Calculated properties

shorted BaTiO₃-based FeCAP (P4mm phase, (001) orientation) with Pt(001) electrodes, 13 cation planes thick, ending in BaO, fcc Pt strained to fit the film, abrupt single-domain model by PBEsol on r²SCAN+rVV10 geometries (remark: the same calculation in HSE06 missed its lab check) -> Schottky barrier for electrons Φ_Bn (P away from the contact) 0.46 eV, n-type SBH (polarization into the interface) 0.84 eV, E_F − E_V at the interface that the polarisation points away from 1.37 eV, E_F − E_V at the interface that the polarisation points towards 1.00 eV
MFM capacitor at 0 V (ferroelectric: Pca21 Hf₀.₅Zr₀.₅O₂ (111), both electrodes: Mo (111)), 6 cation planes thick, ordered alloy, bcc Mo strained to fit the film, abrupt single-domain model, polarization counted from cubic fluorite by PBEsol with a finer k-mesh on r²SCAN+rVV10 geometries (remark: the same calculation in HSE06 missed its lab check; the electrode is strained by up to 7.2%) -> Schottky barrier for electrons Φ_Bn (P away from the contact) 0.74 eV, n-type SBH (polarization into the interface) 0.98 eV, E_F − E_V at the interface that the polarisation points away from 3.30 eV, E_F − E_V at the interface that the polarisation points towards 3.06 eV
(001)-oriented polar orthorhombic Hf₀.₅Zr₀.₅O₂ (space group Pca2_1) between short-circuited (111)-oriented palladium electrodes, 8 cation planes thick, ordered alloy, fcc Pd strained to fit the film, abrupt single-domain model, polarization counted from cubic fluorite by TASK on r²SCAN+rVV10 geometries (remark: the same calculation in HSE06 missed its lab check; the electrode is strained by up to 5.4%) -> Schottky barrier for electrons Φ_Bn (P away from the contact) 2.89 eV, n-type SBH (polarization into the interface) 3.26 eV, E_F − E_V at the interface that the polarisation points away from 2.45 eV, E_F − E_V at the interface that the polarisation points towards 2.08 eV
a shorted capacitor of polar (Pca21) Hf0.5Zr0.5O2 (111) between Ru(0001) electrodes, 6 cation planes thick, ordered alloy, hcp Ru strained to fit the film, abrupt single-domain model, polarization counted from cubic fluorite, with 1/2 H added for each outermost cation at its top interface, polarized toward the top interface by HSE06 band edges on the r²SCAN+rVV10 line-up (remark: this method missed its lab check) -> Schottky barrier for electrons Φ_Bn (P away from the contact) 2.26 eV, n-type SBH (polarization into the interface) 2.35 eV, E_F − E_V at the interface that the polarisation points away from 3.50 eV, E_F − E_V at the interface that the polarisation points towards 3.41 eV
wurtzite Al₀.₆₇Sc₀.₃₃N(0001) film sandwiched between two Pt(111) electrodes under short-circuit boundary conditions, 8 cation planes thick, ordered alloy with zigzag chains of the rarer cation, fcc Pt strained to fit the film, abrupt single-domain model, with 1/3 H added for each outermost cation at its top interface, polarized toward the top interface by r²SCAN+rVV10 (remark: the same calculation in HSE06 missed its lab check) -> Schottky barrier for electrons Φ_Bn (P away from the contact) 1.88 eV, n-type SBH (polarization into the interface) 2.15 eV, E_F − E_V at the interface that the polarisation points away from 1.46 eV, E_F − E_V at the interface that the polarisation points towards 1.20 eV
short-circuited MoN(0001)/Pca2_1-ZrO₂(001)/MoN(0001) heterostructure with each electrode terminated by its Mo plane, 8 cation planes thick, NiAs-type MoN strained to fit the film, abrupt single-domain model, polarization counted from cubic fluorite by PBEsol with a finer k-mesh on r²SCAN+rVV10 geometries (remark: the same calculation in HSE06 missed its lab check; the electrode is strained by up to 7.6%) -> Schottky barrier for electrons Φ_Bn (P away from the contact) 0.98 eV, n-type SBH (polarization into the interface) 1.64 eV, E_F − E_V at the interface that the polarisation points away from 2.87 eV, E_F − E_V at the interface that the polarisation points towards 2.21 eV
a shorted capacitor of polar (Pca21) Hf0.5Zr0.5O2 (001) between W(110) electrodes, 8 cation planes thick, ordered alloy, bcc W strained to fit the film, abrupt single-domain model, polarization counted from cubic fluorite, with Al in place of all the outermost cations and 1/2 O removed for each outermost cation at its top interface, polarized toward the top interface by RPBE on r²SCAN+rVV10 geometries (remark: the same calculation in HSE06 missed its lab check) -> Schottky barrier for electrons Φ_Bn (P away from the contact) 1.42 eV, n-type SBH (polarization into the interface) 1.33 eV, E_F − E_V at the interface that the polarisation points away from 2.74 eV, E_F − E_V at the interface that the polarisation points towards 2.83 eV
TiN/Al₀.₆₇Sc₀.₃₃N/TiN stack in short circuit ((0001)-oriented wurtzite film, Ti-terminated (111) electrodes), 12 cation planes thick, ordered alloy with zigzag chains of the rarer cation, rock-salt TiN strained to fit the film, abrupt single-domain model by HSE06 band edges on the r²SCAN+rVV10 line-up (remark: this method missed its lab check; the electrode is strained by up to 5.6%) -> Schottky barrier for electrons Φ_Bn (P away from the contact) 1.02 eV, n-type SBH (polarization into the interface) 2.09 eV, E_F − E_V at the interface that the polarisation points away from 3.26 eV, E_F − E_V at the interface that the polarisation points towards 2.19 eV
wurtzite AlN(0001) film sandwiched between two Mo(110) electrodes under short-circuit boundary conditions, 10 cation planes thick, bcc Mo strained to fit the film, abrupt single-domain model by PBEsol with a finer k-mesh on r²SCAN+rVV10 geometries (remark: the same calculation in HSE06 missed its lab check) -> Schottky barrier for electrons Φ_Bn (P away from the contact) 1.91 eV, n-type SBH (polarization into the interface) 2.47 eV, E_F − E_V at the interface that the polarisation points away from 2.32 eV, E_F − E_V at the interface that the polarisation points towards 1.77 eV
shorted PbTiO₃-based FeCAP (P4mm phase, (001) orientation) with Pt(001) electrodes, 17 cation planes thick, ending in PbO, fcc Pt strained to fit the film, abrupt single-domain model, with La in place of all the outermost cations at its top interface, polarized toward the top interface by r²SCAN+rVV10 (remark: the same calculation in HSE06 missed its lab check; carriers spilled into the film in r2SCAN+rVV10, so barriers and fields reflect a pinned band edge, not the interface) -> Schottky barrier for electrons Φ_Bn (P away from the contact) 1.10 eV, n-type SBH (polarization into the interface) -0.42 eV, E_F − E_V at the interface that the polarisation points away from 0.86 eV, E_F − E_V at the interface that the polarisation points towards 2.38 eV
short-circuited thin-film capacitor of (001)-oriented P4mm BaTiO₃ contacted by the RuO₂ planes of two SrRuO₃(001) electrodes, 17 cation planes thick, ending in BaO, cubic perovskite SrRuO3 strained to fit the film, abrupt single-domain model, with Sr in place of all the outermost cations at its top interface, polarized toward the top interface by r²SCAN+rVV10 (remark: the same calculation in HSE06 missed its lab check; sensitive to spin) -> Schottky barrier for electrons Φ_Bn (P away from the contact) 1.08 eV, n-type SBH (polarization into the interface) 0.33 eV, E_F − E_V at the interface that the polarisation points away from 1.12 eV, E_F − E_V at the interface that the polarisation points towards 1.87 eV
NbN/AlN/NbN stack in short circuit ((0001)-oriented wurtzite film, Nb-terminated (111) electrodes), 8 cation planes thick, rock-salt NbN strained to fit the film, abrupt single-domain model by HSE06 band edges on the r²SCAN+rVV10 line-up (remark: this method missed its lab check; an electrode reconstructed) -> Schottky barrier for electrons Φ_Bn (P away from the contact) 2.87 eV, n-type SBH (polarization into the interface) 2.34 eV, E_F − E_V at the interface that the polarisation points away from 2.79 eV, E_F − E_V at the interface that the polarisation points towards 3.31 eV
Pca21 Hf₀.₅Zr₀.₅O₂(001) capacitor with VO₂-terminated SrVO₃(001) electrodes under short-circuit boundary conditions, 8 cation planes thick, ordered alloy, cubic perovskite SrVO3 strained to fit the film, abrupt single-domain model, polarization counted from cubic fluorite by LDA on r²SCAN+rVV10 geometries (remark: the same calculation in HSE06 missed its lab check; the electrode is strained by up to 6.8%; an electrode reconstructed; sensitive to spin) -> Schottky barrier for electrons Φ_Bn (P away from the contact) 2.31 eV, n-type SBH (polarization into the interface) 2.38 eV, E_F − E_V at the interface that the polarisation points away from 1.68 eV, E_F − E_V at the interface that the polarisation points towards 1.61 eV
a shorted capacitor of polar (Pca21) Hf0.5Zr0.5O2 (001) between CoSi2(110) electrodes, 8 cation planes thick, ordered alloy, fluorite-type CoSi2 strained to fit the film, abrupt single-domain model, polarization counted from cubic fluorite by PBEsol with a finer k-mesh on r²SCAN+rVV10 geometries (remark: the same calculation in HSE06 missed its lab check) -> Schottky barrier for electrons Φ_Bn (P away from the contact) 1.37 eV, n-type SBH (polarization into the interface) 1.47 eV, E_F − E_V at the interface that the polarisation points away from 2.71 eV, E_F − E_V at the interface that the polarisation points towards 2.62 eV
a shorted capacitor of tetragonal (P4mm) KNbO3 (001) between Pt(001) electrodes, 17 cation planes thick, ending in NbO2, fcc Pt strained to fit the film, abrupt single-domain model by spin-polarized r²SCAN+rVV10 on geometries relaxed without spin (remark: the same calculation in HSE06 missed its lab check; sensitive to the k-mesh; carriers spilled into the film in r2SCAN+rVV10, so barriers and fields reflect a pinned band edge, not the interface) -> Schottky barrier for electrons Φ_Bn (P away from the contact) 0.06 eV, n-type SBH (polarization into the interface) -0.48 eV, E_F − E_V at the interface that the polarisation points away from 1.92 eV, E_F − E_V at the interface that the polarisation points towards 2.46 eV
short-circuited TiN(111)/Pca2_1-Hf₀.₅Zr₀.₅O₂(001)/TiN(111) heterostructure with each electrode terminated by its Ti plane, 8 cation planes thick, ordered alloy, rock-salt TiN strained to fit the film, abrupt single-domain model, polarization counted from cubic fluorite, with 1/2 N added for each outermost cation at its top interface, polarized away from the top interface by RPBE on r²SCAN+rVV10 geometries (remark: the same calculation in HSE06 missed its lab check; the film became distorted at an interface) -> Schottky barrier for electrons Φ_Bn (P away from the contact) 1.01 eV, n-type SBH (polarization into the interface) 0.42 eV, E_F − E_V at the interface that the polarisation points away from 3.11 eV, E_F − E_V at the interface that the polarisation points towards 3.71 eV
a shorted capacitor of polar (Pca21) HfO2 (001) between Ti(0001) electrodes, 8 cation planes thick, hcp Ti strained to fit the film, abrupt single-domain model, polarization counted from cubic fluorite by TASK on r²SCAN+rVV10 geometries (remark: the same calculation in HSE06 missed its lab check) -> Schottky barrier for electrons Φ_Bn (P away from the contact) 1.48 eV, n-type SBH (polarization into the interface) 0.97 eV, E_F − E_V at the interface that the polarisation points away from 4.34 eV, E_F − E_V at the interface that the polarisation points towards 4.85 eV
short-circuited thin-film capacitor of (001)-oriented P4mm KNbO₃ contacted by the SrO planes of two SrRuO₃(001) electrodes, 17 cation planes thick, ending in NbO2, cubic perovskite SrRuO3 strained to fit the film, abrupt single-domain model by LDA on r²SCAN+rVV10 geometries (remark: the same calculation in HSE06 missed its lab check; carriers spilled into the film in r2SCAN+rVV10, so barriers and fields reflect a pinned band edge, not the interface) -> Schottky barrier for electrons Φ_Bn (P away from the contact) 0.02 eV, n-type SBH (polarization into the interface) -0.50 eV, E_F − E_V at the interface that the polarisation points away from 1.50 eV, E_F − E_V at the interface that the polarisation points towards 2.02 eV
short-circuited thin-film capacitor of (001)-oriented P4mm PbTiO₃ contacted by the RuO₂ planes of two SrRuO₃(001) electrodes, 17 cation planes thick, ending in PbO, cubic perovskite SrRuO3 strained to fit the film, abrupt single-domain model, with Sr in place of all the outermost cations at its top interface, polarized toward the top interface by r²SCAN+rVV10 (remark: the same calculation in HSE06 missed its lab check; carriers spilled into the film in r2SCAN+rVV10, so barriers and fields reflect a pinned band edge, not the interface) -> Schottky barrier for electrons Φ_Bn (P away from the contact) 1.19 eV, n-type SBH (polarization into the interface) -0.29 eV, E_F − E_V at the interface that the polarisation points away from 0.75 eV, E_F − E_V at the interface that the polarisation points towards 2.24 eV
short-circuited thin-film capacitor of (001)-oriented P4mm PbTiO₃ contacted by the SrO planes of two SrVO₃(001) electrodes, 17 cation planes thick, ending in TiO2, cubic perovskite SrVO3 strained to fit the film, abrupt single-domain model by PBEsol on r²SCAN+rVV10 geometries (remark: the same calculation in HSE06 missed its lab check; sensitive to spin; carriers spilled into the film in r2SCAN+rVV10, so barriers and fields reflect a pinned band edge, not the interface) -> Schottky barrier for electrons Φ_Bn (P away from the contact) 0.68 eV, n-type SBH (polarization into the interface) -0.49 eV, E_F − E_V at the interface that the polarisation points away from 0.94 eV, E_F − E_V at the interface that the polarisation points towards 2.11 eV
TiN/AlN/TiN stack in short circuit ((0001)-oriented wurtzite film, Ti-terminated (111) electrodes), 8 cation planes thick, rock-salt TiN strained to fit the film, abrupt single-domain model by LDA on r²SCAN+rVV10 geometries (remark: the same calculation in HSE06 missed its lab check; sensitive to spin) -> Schottky barrier for electrons Φ_Bn (P away from the contact) 1.94 eV, n-type SBH (polarization into the interface) 2.19 eV, E_F − E_V at the interface that the polarisation points away from 2.40 eV, E_F − E_V at the interface that the polarisation points towards 2.14 eV